Compound & Symmetry & System & Functional & Remark & Result \\
\hline
Hf2ZnN & Cmcm, orthorhombic & (010)-oriented surface & RPBE & on (010), next to Hf and Zn & ΔE‡(CO* dissociation, RPBE) 1.58 eV; dissociative adsorption barrier of gas-phase CO (RPBE) 0.49 eV; RPBE energy of CO fragments coadsorbed on neighboring sites -1.61 eV; DFT-RPBE transition state energy for dissociative chemisorption of CO 0.486 eV \\
Hf2ZrAs & Cmcm, orthorhombic & (130)-oriented surface & RPBE & on (130), next to Hf and Zr & ΔE‡(CO* dissociation, RPBE) 0.21 eV; RPBE energy of CO fragments coadsorbed on neighboring sites -3.62 eV \\
Hf2Zr3N4 & C2/m & (010) surface & RPBE & on (010), next to Hf and Zr & ΔE‡(CO* dissociation, RPBE) 0.30 eV; RPBE energy of CO fragments coadsorbed on neighboring sites -3.16 eV \\
HfTi4N4 & I4/m, tetragonal & (001)-oriented surface & RPBE & on (001), C next to Hf and Ti, O to Ti & ΔE‡(CO* dissociation, RPBE) 0.76 eV; DFT-RPBE transition state energy for dissociative chemisorption of CO -1.57 eV; RPBE energy of CO fragments coadsorbed on neighboring sites -2.66 eV \\
BaAu11Zn & C2/m, monoclinic & (001)-oriented surface & RPBE & on the BaAu2 side of (001), C next to Au, O to Au and Ba & ΔE‡(CO* dissociation, RPBE) 3.88 eV; dissociative adsorption barrier of gas-phase CO (RPBE) 3.55 eV; RPBE energy of CO fragments coadsorbed on neighboring sites 3.06 eV; DFT-RPBE transition state energy for dissociative chemisorption of CO 3.549 eV \\